DFT results

Compound  System  Method  Remark  Estimated final outward KE of ejected Br following a recoil of 5.896 eV [eV]  Estimated final outward KE of ejected Br following a recoil of 7.334 eV [eV]
reconstructed clean monoclinic HfO₂(001) in which each replaced O then gave way to 2 Br, at 2.8 per nm²  recoil ejection of Br from the surface, kick along the outward normal to the Br atom, which has 1 Br-Hf bond to the surface and is outermost, 1.06 nm² cell at 0 K  r2SCAN molecular dynamics  not checked against measurements  0.34  1.83